Simulation summary

solid Cr(C8H13O3)3 (C8H13O3 has SMILES CC([O-])=CC(=O)OC(C)(C)C), molecular crystal, space group P21/c, Z = 4 in the primitive cell, hypothetical structure based on the Fe analogue by rev-vdW-DF2 → dens. 1.339 g/cc, length of the crystallographic unique axis 15.957 Å
polar o-HfO2 co-doped on the cation sublattice with Y (12.5%) and W (6.25%), fully relaxed Hf26Y4W2O64 supercell, one special quasi-random structure by r2SCAN+rVV10 → crystallographic density 9.814 g/cc, effective frequency of the polar phonons 296 cm⁻¹
hexagonal Ru (space group P63/mmc), random distribution of Ag on the Ru sublattice, 3.1 defects per 100 lattice sites by GGA-PBEsol → volumetric mass density 12.6 g/cc, volume change relative to the perfect crystal with the same number of lattice sites (uncertainty at least 0.5 percentage points) 0.6 %
solid Zr(C15H39N4Si3)(Me) (C15H39N4Si3 has SMILES C[Si](C)(C)[N-]CCN(CC[N-][Si](C)(C)C)CC[N-][Si](C)(C)C), molecular crystal, space group Pbca, Z = 8 by rev-vdW-DF2 → dens. 1.237 g/cc, smallest of the lattice parameters a, b and c 15.770 Å, median of the three unit-cell edge lengths 17.649 Å, longest cell axis length 17.978 Å
solid Co(C12H28NP2Se2)2 (C12H28NP2Se2 has SMILES CC(C)P(=[Se])(N=P([Se-])(C(C)C)C(C)C)C(C)C), molecular crystal, space group P-1, 2 formula units per primitive cell by rev-vdW-DF2 → dens. 1.641 g/cc
Y,F-codoped monoclinic HfO2 (P21/c) with Y on 3.12% of cation sites and F on 1.56% of anion sites, fully relaxed Hf31YO63F supercell, one special quasi-random structure by r2SCAN+rVV10 → crystallographic density 10.012 g/cc, effective frequency of the polar phonons 344 cm⁻¹
solid Ga(C14H23N2O2)(Me)2 (C14H23N2O2 has SMILES CC(C1=NC(C(C)C)CO1)=C1[N-]C(C(C)C)CO1), molecular crystal in P212121, 8 formula units in the primitive cell, hypothetical structure modelled on the Al analogue by rev-vdW-DF2 → dens. 1.299 g/cc, smallest of the lattice parameters a, b and c 12.430 Å, median of the three unit-cell edge lengths 16.725 Å, longest cell axis length 17.276 Å
tetragonal (P42/nmc) HfO2 with Y on 6.25% of the cation sites and V on 6.25% of the cation sites, stress-free, one quasi-random Hf28Y2V2O64 cell by r2SCAN+rVV10 (remark: the tetragonal cell is distorted, and is tetragonal only on average) → crystallographic density 9.800 g/cc, effective frequency of the polar phonons 215 cm⁻¹
solid Ti(C10H24N2P)2(NMe2)2 (C10H24N2P has SMILES CN(C)P(=[N-])(C(C)(C)C)C(C)(C)C), molecular crystal in the P21/c structure, primitive cell of 4 formula units by rev-vdW-DF2 → dens. 1.127 g/cc, length of the crystallographic unique axis 15.910 Å
polar orthorhombic HfO2 (space group 29) with cation-site Mg at 6.25% and compensating O vacancies on 3.12% of the O sublattice, (111) film, ε_xx = ε_yy = -2%, single SQS cell (Hf30Mg2O62) by r2SCAN+rVV10 → crystallographic density 10.249 g/cc, effective frequency of the polar phonons 314 cm⁻¹
monoclinic (P21/c) ZrO2 with Ca on 6.25% of the cation sites and compensating vacancies on 3.12% of the O sites, clamped to the polar phase's (001) plane at 0% biaxial strain, in its own lowest orientation, one quasi-random Zr30Ca2O62 cell by r2SCAN+rVV10 → crystallographic density 5.621 g/cc, effective frequency of the polar phonons 348 cm⁻¹
solid Ir2(cod)2Cl2, molecular crystal, space group Pbca, Z = 8 by rev-vdW-DF2 → dens. 2.729 g/cc, smallest of the lattice parameters a, b and c 13.295 Å, median of the three unit-cell edge lengths 15.177 Å, longest cell axis length 16.206 Å
cubic AlNi (space group Pm-3m), random distribution of B on the Al sublattice, 6.1 defects per 100 lattice sites, i.e. 12% of the Al sublattice by GGA-PBEsol (remark: many defects may have changed form on relaxing) → volumetric mass density 6.10 g/cc, volume change relative to the perfect crystal with the same number of lattice sites (uncertainty at least 0.5 percentage points) -2.6 %
cubic CoSi (space group P213), nitrogen atoms inserted at random interstitial positions, 12.0 for every 100 sites of the host lattice, starting from ferromagnetic order by GGA-PBEsol (remark: not fully relaxed) → volumetric mass density 6.37 g/cc, volume change relative to the perfect crystal with the same number of lattice sites (uncertainty at least 0.5 percentage points) 11.6 %
solid C12H28GeN2S2Se (SMILES CN(C)CC(C)(C)[S][Ge]1([Se-])[S]C(C)(C)C[N+]1(C)C), molecular crystal in the P21/c structure, primitive cell of 4 formula units by rev-vdW-DF2 → dens. 1.611 g/cc, length of the crystallographic unique axis 19.080 Å
monoclinic (P21/c) ZrO2 with Sr on 6.25% of the cation sites and Ta on 12.5% of the cation sites, stress-free, one quasi-random Zr26Ta4Sr2O64 cell by r2SCAN+rVV10 → crystallographic density 6.336 g/cc, effective frequency of the polar phonons 333 cm⁻¹
tetragonal (P42/nmc) ZrO2 with Tb on 18.8% of the cation sites and compensating vacancies on 4.69% of the O sites, stress-free, one quasi-random Zr26Tb6O61 cell by r2SCAN+rVV10 (remark: the tetragonal cell is distorted, and is tetragonal only on average; nearer to cubic than to tetragonal) → crystallographic density 6.523 g/cc, effective frequency of the polar phonons 241 cm⁻¹
polar orthorhombic ZrO2 (space group 29) with cation-site Na at 6.25% and compensating O vacancies on 4.69% of the O sublattice, fully relaxed Zr30Na2O61 supercell, one special quasi-random structure by r2SCAN+rVV10 → crystallographic density 5.716 g/cc, effective frequency of the polar phonons 293 cm⁻¹
Ba-doped tetragonal (P42/nmc) HfO2 with Ba on 6.25% of cation sites and compensating vacancies on 3.12% of O sites, polar-phase (001) in-plane lattice, ε_∥ = -2%, this phase in its lowest-energy epitaxial orientation, single quasirandom Hf30Ba2O62 supercell by r2SCAN+rVV10 (remark: the tetragonal cell is distorted, and is tetragonal only on average) → crystallographic density 10.324 g/cc, effective frequency of the polar phonons 272 cm⁻¹
cubic W (space group Im-3m), random distribution of Ta on the W sublattice, 25.0 defects per 100 lattice sites by GGA-PBEsol → volumetric mass density 19.1 g/cc, volume change relative to the perfect crystal with the same number of lattice sites (uncertainty at least 0.5 percentage points) 2.7 %